DFT results

[PBEsol + defect scattering theory] ruthenium monosilicide (RuSi) [Pm-3m], off-center substitutional B at the Si site (remark: not checked against measurements): dilute-limit defect resistivity per at.% = 2.35 μΩ cm per at.%
[scalar-relativistic Hartree-Fock] pair of neutral He and Au atoms in vacuum, lowest electronic state found, relative to the separated-atom limit (remark: not checked against measurements): pair potential V(r) at r = 1.4 Å = 3.846 eV, pair potential V(r) at r = 1.5 Å = 2.730 eV, pair potential V(r) at r = 1.6 Å = 2.003 eV, pair potential V(r) at r = 1.8 Å = 1.156 eV, pair potential V(r) at r = 2 Å = 0.698 eV, pair potential V(r) at r = 2.2 Å = 0.426 eV
[PBEsol on HSE06 geometries] diamond cubic silicon [Fd-3m], S–Al complex (S_Si–Al_Si), charge 0, spin 1/2, about Cs symmetry, nucleus: Si with 4 Si at 2.35 to 2.36 Å, 3.65 Å from the atom with the most spin, mean of 2 alike: site spin magnetisation (Voronoi-cell integration) = 0.024 electrons
[LDA] Al,Y-codoped polar orthorhombic (Pca2_1) ZrO2 with Al on 6.25% and Y on 6.25% of the cation sites and compensating vacancies on 3.12% of the O sites, fully relaxed, one Zr28Al2Y2O62 special quasirandom structure (SQS), single-domain, x_1 along the long axis and x_3 along P, with P referenced to fluorite (remark: not checked against measurements; a more distorted form of the stress-free polar phase is lower): elastic tensor component C11 = 326 GPa, elastic tensor component C22 = 369 GPa, elastic tensor component C33 = 340 GPa, elastic tensor component C23 = 128 GPa, elastic tensor component C13 = 116 GPa, elastic tensor component C12 = 148 GPa
[r²SCAN molecular dynamics] bare α-Al2O3(1-102), recoil ejection of O from the surface, kick along the outward normal to the O atom, which has 3 O-Al bonds to the surface and is outermost, 1.22 nm² cell at 0 K (remark: not checked against measurements; from the kinematics of one elastic head-on hit from behind, so not a sputtering threshold): lowest helium ion kinetic energy that can impart the threshold recoil = 17.9 eV, lowest neon ion kinetic energy that can impart the threshold recoil = 11.6 eV, lowest argon ion kinetic energy that can impart the threshold recoil = 14.1 eV, lowest krypton ion kinetic energy that can impart the threshold recoil = 21.3 eV, lowest xenon ion kinetic energy that can impart the threshold recoil = 29.7 eV, electron energy E_e required to produce the threshold recoil in a head-on elastic collision = 77.9 keV
[r2SCAN] amorphous 2:1:3 indium-gallium-zinc oxide, O atom (bonded to 1 In, 1 Ga and 2 Zn; 2.72 Å from the defect) at interstitial H (charge -1; as a hydroxyl; nearest metals Zn at 2.4 Å, Zn at 2.5 Å, In at 2.6 Å, In at 2.6 Å and In at 2.7 Å) (remark: such values missed their lab check; a learned potential made the glass; metals trap two of the electrons, and in HSE06 such forms are almost never as stable as charge +1; includes a lasting rearrangement of the glass): ¹⁷O NMR quadrupolar coupling parameter C_Q = 3.66 MHz, asymmetry parameter η of the electric field gradient tensor = 0.81
[LAK ΔSCF on r²SCAN geometries] amorphous 1:3:2 indium-gallium-zinc oxide, Ga atom (neighbours O at 1.85, 1.85, 1.87 and 2.00 Å; nearest metal Ga at 2.91 Å), pristine, quenched model 2 (remark: not checked against measurements; a learned potential made the glass): XPS chemical shift ΔE_b of the Ga 2p level relative to its mean in the defect-free film = -0.14 eV
[HSE06] beta-silicon nitride, Si-site B (B_Si), charge 0, spin 1/2, about Cs symmetry, nucleus: Si with 4 N at 1.73 to 1.74 Å, 3.41 Å from the atom with the most spin, mean of 4 alike (remark: the isotropic part lacks core polarization): smallest-magnitude principal value of the ²⁹Si hyperfine tensor = 2.82 MHz, intermediate-magnitude principal value of the ²⁹Si hyperfine tensor = 4.18 MHz, ²⁹Si HF tensor principal value A_ii (largest in magnitude) = 4.31 MHz
[ωB97M-V//ωB97X-D3(BJ)] the gas-phase dissociation RhCp(C2H4)⁻ → RhCp⁻ + C2H4 (remark: not checked against measurements): dissociation energy D_0 = 2.20 eV
[RPBE] cluster of 3 Ti atoms on Co(0001), lowest-energy structure found, unreacted with the surface (remark: the same calculation in r2SCAN+rVV10 missed its lab check): cluster binding energy per atom vs. separated adatoms on the surface (positive = bound) = 0.02 eV, detachment energy of one atom to an isolated adatom = 0.17 eV, formation energy per metal atom (reference: bulk metal) = 0.00 eV, energy released per atom on forming the adsorbed cluster from free gas-phase atoms (positive if exothermic) = 4.81 eV
[HSE06 on r²SCAN geometries] amorphous InGaZnO4 of low density (4.75 g/cm³), In atom (bonded to 4 O at 2.01 to 2.10 Å), defect-free, quenched sample 8 (remark: such values missed their lab check, which had only other elements; a learned potential made the glass): C_Q(¹¹⁵In) = -124 MHz
[HSE06 ΔSCF] amorphous SiO2 with an amorphous HfO2 overlayer, O atom (bonded to 3 Hf at 2.02 to 2.08 Å; 1.3 Å into the amorphous HfO2 from the interface) in a stack (remark: atoms' shifts narrowly missed their lab check; one small model of the interface): O 1s binding energy shift relative to the average inside the amorphous HfO2 = 0.03 eV
[RPBE on r²SCAN+rVV10 geometries] lone Sb atom on free-standing defective graphene with a two-atom vacancy (remark: the same calculation in r2SCAN+rVV10 missed its lab check): E_bind at the most favourable binding site, free-atom reference, positive when bound = 2.81 eV, energy at the top of the pass-through barrier, relative to the atom far from the sheet = -1.63 eV, energy relative to an adatom on the pristine sheet at its deepest site = -2.89 eV, relative energy of the pass-through transition state (zero: adatom on pristine sheet) = -1.71 eV
[PBEsol (partly with r²SCAN force constants) + T-matrix and Boltzmann transport] zinc-blende boron phosphide, boron monovacancy (V_B), charge state -3, free-carrier scattering neglected, defect concentration 1 × 10²⁰ cm⁻³ (remark: the same calculation in r2SCAN missed its lab check on dopants that give free carriers; from a small supercell, whose images affect the defect strongly; a lower structure may have been missed; this charge state may not be the stable one): avg. phonon-defect relaxation rate 1/τ_def (f = 1.5 THz) = 0.20 ns⁻¹, avg. phonon-defect relaxation rate 1/τ_def (f = 2 THz) = 0.65 ns⁻¹, avg. phonon-defect relaxation rate 1/τ_def (f = 3 THz) = 3.7 ns⁻¹, avg. phonon-defect relaxation rate 1/τ_def (f = 4 THz) = 15 ns⁻¹, avg. phonon-defect relaxation rate 1/τ_def (f = 6 THz) = 240 ns⁻¹, avg. phonon-defect relaxation rate 1/τ_def (f = 8 THz) = 170 ns⁻¹
[PBEsol on HSE06 geometries] 4H-silicon carbide [P63mc], O–vacancy complex (O_i–v_Si), 4H polytype, charge +1, spin 1/2, on the hexagonal site of Si, about Cs symmetry, nucleus: C with 4 Si at 1.88 to 1.89 Å, 2.89 Å from the atom with the most spin (remark: a lower, rearranged state exists): isotropic HFCC for ¹³C = 11.8 MHz, axial component b of the carbon-13 hyperfine tensor (A∥ = a + 2b) = 4.95 MHz, site spin magnetisation (Voronoi-cell integration) = 0.046 electrons
[r2SCAN] titanium disilicide (TiSi2) [Cmcm], Si-site Ge (Ge_Si), Si 4c site with nearest-neighbor Si at 2.51 Å: point-defect relaxation volume from a 216-site supercell calculation = 2.8 Å3, d_min(defect–Si) = 2.55 Å, Q_Bader(Ge), defect atom = -0.58 e
[HSE06 on r²SCAN geometries] In2O3 in the amorphous state, In atom (bonded to 5 O; 2.37 Å from the defect) at an O vacancy holding one H (charge +1; as H on metal; the missing O was bonded to 3 In; nearest metals In at 1.6 Å, In at 2.2 Å, In at 2.4 Å, In at 3.1 Å and In at 3.8 Å) (remark: such values missed their lab check, which had only other elements; a learned potential made the glass; includes a lasting rearrangement of the glass): C_Q(¹¹⁵In) = 152 MHz
[HSE06 (partly with r²SCAN force constants) + T-matrix and Boltzmann transport] zinc-blende GaAs [F-43m], Cd on Ga's site, charge -1, no free-carrier scattering (remark: the same calculation in r2SCAN missed its lab check on dopants that give free carriers; the defect's scattering is probably a little low): lattice thermal conductivity κ_L (300 K, 1e17 defects/cm³) = 46.1 W/m-K, κ_lat(300 K) at a defect concentration of 1×10¹⁸ cm⁻³ = 45.5 W/m-K, κ_lat(300 K) at a defect concentration of 1×10¹⁹ cm⁻³ = 41.3 W/m-K, lattice contribution to the thermal conductivity at 300 K with 1 × 10²⁰ defects per cm³ = 29.0 W/m-K, lattice thermal conductivity (LTC) with 1 × 10^21 defects/cm^3 at T = 300 K = 14.6 W/m-K
[rev-vdW-DF2] Ni_3 cluster on the clean m-HfO2(-111) surface, lowest-energy structure found, unreacted with the surface (remark: the same calculation in r2SCAN+rVV10 missed its lab check; the program warned about an electronic state): energy released per atom on forming the adsorbed cluster from free gas-phase atoms (positive if exothermic) = 3.07 eV
[HSE06 ΔSCF on r²SCAN+rVV10 geometries] α-cristobalite SiO2(101) surface with 4.9 single silanol groups per nm², C atom (in a molecule with no bond to the surface; bonded to 3 H and C) of intact adsorbed BuPO3H2, coverage 0.61 × 10¹⁴ cm⁻² (remark: its lab check passed, but had no case like this): C 1s XPS binding energy referred to the vacuum level of the surface before adsorption and calibrated to a single measured peak = 290.37 eV
[scalar-relativistic Hartree-Fock] pair of neutral Rh and Bi atoms in vacuum, lowest state found, classical two-body scattering using the repulsive portion of V(R), COM collision energy (remark: not checked against measurements): momentum transfer cross-section σ_mt at a collision energy of 100 eV = 5.88 Å², momentum transfer cross-section σ_mt at a collision energy of 300 eV = 3.83 Å², momentum transfer cross-section σ_mt at a collision energy of 1000 eV = 2.19 Å², momentum transfer cross-section σ_mt at a collision energy of 3000 eV = 1.22 Å²
[HSE06 + Boltzmann transport with a constant mean free path] HfRuSb [F-43m], geometry optimized at the r²SCAN level (remark: the same calculation in r2SCAN missed its lab check): effective carrier density derived from the magnitude of the averaged Hall coefficient at 295 K = 2.94 ×10²² cm⁻³, Hall mobility per nm of mean free path at 295 K = 1.98 cm²/Vs
[CCSD(T)//ωB97X-D3(BJ)] gas-phase dissociation MoMeCl4 → MoCl4 + CH3 (remark: not checked against measurements; some of this molecule's thresholds have a large triples correction): BDE at 0 K = 1.05 eV
[r²SCAN+rVV10] organosilicate glass (SiCOH) with two methyl groups to three Si (modelled as Si27C18O45H54), reaction Si-CH3 + CH3OH → Si-OCH3 + CH4 of one molecule with one Si-CH3 bond, at one 1.85 Å bond picked as typical, with the attacked Si bonded to 3 O and 1 C, and the leaving C to 3 H and 1 Si at angles of 111°, 111° and 111° to the bond, in the product (remark: the glass is a bond-switching model): interatomic distance from the attacked Si center to the O of the reacting molecule = 1.62 Å